According to HSE12, a neutral Sb-on-Ge antisite defect (Sb_Ge) in orthorhombic Zr5Ge2Sb (Fmmm, #69) (32-atom simulation cell) has a density of states within about 0.4 eV of the Fermi level of 0.574 states/eV per atom.
According to GAM, Sn substituting for Sb (next to 3 Al and 1 Ga) in Ga3Al5As6Sb2 (Cm) (1 in 6) (remark: doubtful: the moment doesn't fit the electron count, so bands are partly filled on this k-mesh) has a net spin moment of the cell of 0.555 μB and a largest spin moment on one atom of 0.073 μB.
According to HISS+SOC, a 2D sheet of rhombohedral HfSeHBr (R3m, #160) (1L) (remark: doubtful) has an electron affinity of 3.67 eV.
According to GGA-PBEsol, a neutral Sc vacancy in ScTiPd2 (P4/mmm) (32-atom cell) has a density of states within about 0.4 eV of the Fermi level of 1.066 states/eV per atom.
According to r²SCAN, a neutral Sb-on-Ir antisite defect (Sb_Ir) in tetragonal IrLaSbO (P4/nmm, #129) (32-atom simulation cell) has a density of states within about 0.4 eV of the Fermi level of 0.270 states/eV per atom.
According to r²SCAN, a neutral O vacancy (V_O) in rhombohedral RuLaBa2O6 (R-3, #148) (relative to the pure elements, supercell of 30 atoms) (remark: not the ground state) has a formation energy of 4.34 eV.
According to r²SCAN, a neutral Al-on-Nb antisite defect (Al_Nb) (8-fold site) in tetragonal AlCr4Nb5 (P4/mmm, #123) (relative to the pure elements, supercell of 40 atoms) has a formation energy of -0.89 eV.
According to r²SCAN, Se on the B site (Se_B) in orthorhombic NiB (Cmcm, #63) (1 in every 12 substituted) has a substitution energy of 4.54 eV.
According to PET-OMat-S (machine-learned potential), Mo on the Mn site (Mo_Mn) in tetragonal Pt3MnY2Si4 (P-4m2, #115) (1 in every 4 substituted) has a substitution energy of 0.30 eV.
At the HISS level, trigonal In2CuNi2 (P-3m1, #164) shows a density of states within about 0.4 eV of the Fermi level of 0.342 states/eV per atom.
At the r²SCAN level, a (100) surface slab of CuAg8 (thickness ≈ 9 Å, indexed as {731} in the underlying cubic cell, Zn substituted for the outermost Ag) shows a work function of 4.13 eV.
At the TASK level, BaScAuSe3 (P21/m) shows a hole mass (harmonic mean over directions) of 0.581 m_e.